{"compound": "orthorhombic Ca₃Pt₃Cu", "space_group": "Cmcm", "system": "neutral Cᵢ defect, 42-atom cell, from the pure elements", "method": "HSE06", "remark": "doubtful: it includes the strain energy of another functional's geometry", "defect formation enthalpy ΔHf [eV]": 2.14}
{"compound": "Y6As2SbBi3", "space_group": "P-1", "system": "neutral Y vacancy (next to 3 As and 3 Bi), 36-atom cell, from the pure elements", "method": "MS0", "remark": "doubtful: it includes the strain energy of another functional's geometry", "defect formation enthalpy ΔHf [eV]": 4.67}
{"compound": "monoclinic FeAl₅", "space_group": "P2₁/m", "system": "neutral V(Al) defect (site 3 of 4), 36-atom cell, Fe-rich", "method": "AM05", "remark": "doubtful: it includes the strain energy of another functional's geometry", "defect formation enthalpy ΔHf [eV]": 1.29}
{"compound": "TiNbAu", "space_group": "P4/nmm", "system": "neutral Nb-on-Ti antisite, 24-atom cell, from the pure elements", "method": "PET-OMat-S (machine-learned potential)", "defect formation enthalpy ΔHf [eV]": 0.49}
{"compound": "rhombohedral LaMn₄Se₈", "space_group": "R3̄m", "system": "neutral V(Mn) defect (site 2 of 2), 26-atom cell, from the pure elements", "method": "PBEsol", "defect formation enthalpy ΔHf [eV]": 2.09}
{"compound": "hexagonal Pd₅Al₃", "space_group": "P6₃/mcm", "system": "neutral V(Al) defect, 32-atom cell, Al-rich", "method": "vdW-DF3-opt1", "remark": "doubtful: it includes the strain energy of another functional's geometry", "defect formation enthalpy ΔHf [eV]": 2.77}
{"compound": "trigonal MgScGa", "space_group": "P31m", "system": "neutral V(Mg) defect, 27-atom cell, from the pure elements", "method": "r²SCAN", "defect formation enthalpy ΔHf [eV]": 1.62}
{"compound": "orthorhombic AgAsS", "space_group": "Pnma", "system": "neutral As(S) defect, 48-atom cell, from the pure elements", "method": "PET-MAD-S 1.6 (machine-learned potential)", "defect formation enthalpy ΔHf [eV]": 1.18}